Simulation summary

Formula, Symmetry, Case, Theory, Remark, Result
clean TiN(100), -, "surface N atom (bonded to 5 Ti, and to Hf of the adsorbate; 0.1 Å above the adsorbate-free surface's top heavy atom) beside intact adsorbed Hf(NMe2)4, coverage 0.86 per nm²", PBEsol ΔSCF on r²SCAN+rVV10 geometries, "its lab check passed, but had no case like this", "N 1s binding energy (referenced to the Fermi level, calibrated to one measured line) 397.40 eV; N 1s relative binding energy (substrate line set to zero) -0.03 eV"
the gas-phase dissociative ionization e⁻ + AlBr3(PMe3) → AlBr2(PMe3) + Br⁺ + 2 e⁻, -, -, PBE0-D3(BJ)//ωB97X-D3(BJ), not checked against measurements, thermochemical reaction threshold ΔE(0 K) 16.19 eV
gaseous LuCl3⁺, -, "doublet, cation of: lutetium trichloride", ωB97X-D3(BJ), -, harmonic normal-mode frequency no. 1 of 6 counted from the lowest 60 cm^-1; harmonic normal-mode frequency no. 2 of 6 counted from the lowest 65 cm^-1; harmonic normal-mode frequency no. 3 of 6 counted from the lowest 197 cm^-1; harmonic normal-mode frequency no. 4 of 6 counted from the lowest 266 cm^-1; harmonic normal-mode frequency no. 5 of 6 counted from the lowest 354 cm^-1; harmonic normal-mode frequency no. 6 of 6 counted from the lowest 411 cm^-1
wurtzite CdS, P63mc, "interstitial F, with the pure elements as reservoirs", rev-vdW-DF2 with HSE06 band edges, a lower state may be missing; not checked against measurements, defect formation energy with EF halfway between the VBM and CBM -1.88 eV; favoured charge state with the Fermi energy at the middle of the band gap -1 e